Calculated properties

the gas-phase reaction HfCpCl3 + HOSiH2OSiH2OH → Hf(OSiH2OSiH2OH)Cl3 + CpH (second reactant: a molecular model of a pair of neighbouring silanols; surface modeled: silica) was studied in ωB97X-D3(BJ), where its H–C internuclear separation for the new bond in the second-listed product equals 1.11 angstrom and its Mayer bond order (MBO) of the newly formed H–C bond in the second product equals 0.92.

the transition state of the gas-phase reaction Hf(CH3)2Cp2 + Si(OH)(CH3)(OSiH3)2 → Hf(OSi(CH3)(OSiH3)2)(CH3)2Cp + CpH (singlet path; second reactant: a molecular model of a silanol beside a methyl; surface modeled: a low-k organosilicate) was studied in ωB97X-D3(BJ), where its r_H–C (forming bond) equals 1.41 angstrom and its Mayer's bond order for the nascent hydrogen-carbon bond equals 0.50.

Within ωB97X-D3(BJ), the transition state of the gas-phase protolysis CoCp(CO)2 + HCl → CoCl(CO)2 + CpH (triplet path) is found to have a r_H–C (forming bond) of 1.78 angstrom and a Mayer's bond order for the nascent hydrogen-carbon bond of 0.17.

Within ωB97X-D3(BJ), the transition state of the gas-phase protolysis Ru(C2H5)Cp(CO)2 + N2H4 → Ru(NH2NH)(C2H5)(CO)2 + CpH (singlet path) is found to have a r_H–C (forming bond) of 1.35 angstrom and a Mayer's bond order for the nascent hydrogen-carbon bond of 0.56.

the transition state of the gas-phase reaction Hf(CH3O)3Cp + Si(OH)(CH3)(OSiH3)2 → Hf(OSi(CH3)(OSiH3)2)(CH3O)3 + CpH (singlet path; second reactant: a molecular model of a silanol beside a methyl; surface modeled: a low-k organosilicate) was studied in ωB97X-D3(BJ) (remark: another of the model's groups binds in the highest saddle, which may lie too low), where its r_H–C (forming bond) equals 1.39 angstrom and its Mayer's bond order for the nascent hydrogen-carbon bond equals 0.51.

the gas-phase reaction Al(CH3CH(CH3)O)(CH3)2 + Si(OH)2(OSiH3)2 → Al(OSi(OH)(OSiH3)2)(CH3CH(CH3)O)(CH3) + CH4 (second reactant: a molecular model of a geminal silanol; surface modeled: silica) was studied in ωB97X-D3(BJ), where its H–C internuclear separation for the new bond in the second-listed product equals 1.10 angstrom and its Mayer bond order (MBO) of the newly formed H–C bond in the second product equals 1.00.

Within ωB97X-D3(BJ), the product complex of the gas-phase protolysis CoCp(CO)2 + CH3OH → Co(CH3O)(CO)2 + CpH (total electron spin 0) is found to have a r(H–C) for the bond made in the reaction of 1.10 angstrom and a Mayer bond order of the H–C bond formed in the reaction of 0.95.

the reactant complex of the gas-phase protolysis Ir(EtCp)(cod) + HCOOH → Ir(HCOO)(cod) + EtCpH (singlet; EtCpH: 1-ethylcyclopentadiene, cod: 1,5-cyclooctadiene) was studied in ωB97X-D3(BJ), where its r(H–C) for the bond made in the reaction equals 2.87 angstrom and its Mayer bond order of the H–C bond formed in the reaction equals 0.00.

the transition state of the gas-phase protolysis Rh(C2H4)2Cp + HCOOH → Rh(C2H4)2(HCOO) + CpH (singlet reaction channel) was studied in ωB97X-D3(BJ), where its r_H–C (forming bond) equals 1.42 angstrom and its Mayer's bond order for the nascent hydrogen-carbon bond equals 0.46.

Within ωB97X-D3(BJ), the reactant complex of the gas-phase protolysis Ir(C2H4)2Cp + HCl → Ir(C2H4)2Cl + CpH (singlet) is found to have a r(H–C) for the bond made in the reaction of 2.81 angstrom and a Mayer bond order of the H–C bond formed in the reaction of 0.00.

the transition state of the gas-phase silylation Ti(N(CH3)2)3Cp + SiH4 → Ti(N(CH3)2)3(SiH3) + CpH (singlet reaction channel) was studied in ωB97X-D3(BJ), where its r_H–C (forming bond) equals 1.34 angstrom and its Mayer's bond order for the nascent hydrogen-carbon bond equals 0.46.

the reactant complex of the gas-phase reaction Ru(dmpd)2 + Si(OH)4 → Ru(OSi(OH)3)(dmpd) + Hdmpd (singlet; second reactant: a molecular model of a silanol, in a model with no Si-H; surface modeled: silica; Hdmpd: 2,4-dimethyl-1,3-pentadiene, dmpd: 2,4-dimethylpentadienyl) was studied in ωB97X-D3(BJ), where its r(H–C) for the bond made in the reaction equals 2.32 angstrom and its Mayer bond order of the H–C bond formed in the reaction equals 0.04.